Simulation summary

formula	space group	case	experimental value	theory	remark	result
the coincidence interface of Rh(111) with two sheets of graphene	-	matched at 13:16 surface cells, rotated by 13.9°, graphene strained by -1.6% and -1.6%	-	r²SCAN+rVV10	an idealized interface	nearest-neighbor Rh-C distance across the interface 2.91 angstrom
O vacancy filled by one H in amorphous In-Ga-Zn oxide, In:Ga:Zn atomic ratio 1:3:6	-	H attached to both Zn (1.73 Å) and In (1.88 Å), 2.55 Å from the closest O, charge state q = -1	-	r2SCAN	a learned potential made the glass; this method's wavenumbers just missed their lab check	ω_max of H (harmonic) 1576 cm^-1; QTAIM charge of H -0.46 e
amorphous In₂O₃ (a-In₂O₃)	-	In atom (bonded to 5 O; 2.66 Å from the defect) at an O vacancy (charge 0; the missing O was bonded to 4 In; nearest metals In at 2.0 Å, In at 2.0 Å, In at 2.4 Å, In at 2.7 Å and In at 4.0 Å)	-	r2SCAN	not checked against measurements; a learned potential made the glass; it may ionize in a larger cell; with the core hole its sign may differ	ΔEB(In 1s, initial state) with respect to the pristine-film In average 0.27 eV; In 1s BE shift (initial state only, same atom, defective minus pristine) 0.02 eV
Si₄O₅N₂ on (001)-oriented Si	-	Si dangling bond (backed by three Si, a centre of the Pb family) near the interface, 0.9 Å into the Si from interface 1, total charge 0, reaction: Si• + HF → Si-F + H	-	r2SCAN	one path at one site in one model; a route with other bond changes is lower; the released atom ends up bonded, not free; not checked against measurements	forward reaction barrier 0.66 eV; back-reaction barrier, Eb,rev 1.31 eV
aminated m-HfO₂(001) with 3.8 bridging NH₂/nm² and 3.8 bridging OH/nm²	-	Si atom (in C3H9Si; bonded to 3 C, and to N of the surface) of the adsorbed product of the step N-H* + SiMe3(NMe2) → N-SiMe3* + HNMe2, 0.95 nm⁻² coverage	-	r²SCAN on r²SCAN+rVV10 geometries	the surface is metastable, as it has a lower form; the product may have lower forms	atoms-in-molecules (AIM) charge on Si in the ground state 2.87 e; final-state partial charge on Si from Bader analysis, including the charge of the core hole 2.14 e; number of electrons gained by the adsorbate on core-hole formation from Bader analysis, which overestimates the charge transfer 0.31
4H-SiC	P6₃mc, #186	Be-on-C substitution (Be_C), Wyckoff 2a site, 4-fold coordinated by Si, mean neighbour distance 1.89 Å	SiC (6H, P63mc): defect level above the valence band = 600 meV (for Be, 300 to 1000 K, acceptor, second of two levels, Hall data)	G0W0 from r²SCAN + r²SCAN relaxation energies	the host's gap may be too narrow; not converged with the cell's size; not checked against measurements	double acceptor level (-2/-1) above Ev 2.44 eV
amorphous mixed oxide of indium, gallium and zinc in the atomic proportions 2:1:2	-	Zn atom (bonded to 5 O; 2.58 Å from the defect) at an O vacancy holding two H (charge +2; as one H on metal and a hydroxyl; the missing O was bonded to 3 In and 1 Ga; nearest metals Ga at 1.8 Å, In at 2.3 Å, In at 2.5 Å, In at 2.5 Å and Ga at 3.6 Å)	-	r2SCAN	not checked against measurements; a learned potential made the glass; without the cell's charged background, about 0.2 eV higher per unit of positive charge; with the core hole its sign may differ	ΔEB(Zn 1s, initial state) with respect to the pristine-film Zn average 0.17 eV; Zn 1s BE shift (initial state only, same atom, defective minus pristine) 0.32 eV
gas-phase reaction SiHCl3 + HF → SiFCl3 + H2	-	-	-	CCSD(T)//PBE0-D3(BJ)	not checked against measurements; the barrier from the reactants' complex may be much higher	ΔH‡ (298 K), one step, relative to separated reactants 150.9 kJ mol⁻¹
wurtzite-phase AlN in which 4.17% of the anions are replaced by carbon and 4.17% by oxygen	-	variable-cell relaxation to zero stress, Al₄₈C₂N₄₄O₂ supercell	-	HSE06	-	open-circuit longitudinal sound velocity along the c axis 10.97 km s⁻¹
HfF₄(100) surface	-	reaction Hf(CH3)3* + F* + Al(CH3)3(g) → Hf(CH3)4* + AlF(CH3)2(g) at a top Hf atom (originally bonded to 6 F), in-plane supercell area: 1.52 nm2	-	r²SCAN+rVV10	not checked against measurements	ligand-uptake reaction energy 0.88 eV
LaAlO₃ with the perovskite structure	-	(001)-oriented film under -1% biaxial strain, space group I4/mcm	-	PBEsol	not checked against measurements	strain energy relative to the unstrained cell 8.0 meV per formula unit; mean in-plane stress σ∥ (tension positive) -2.8 GPa
β-Si3N4	P63/m	Zn on Si's site, charge -1, spin 1/2, about Cs symmetry, nucleus: Si with 4 N at 1.73 to 1.74 Å, 3.34 Å from the atom with the most spin, mean of 2 alike	-	DD-PBE0 on HSE06 geometries	-	net spin within the atom's Voronoi cell 0.000 electrons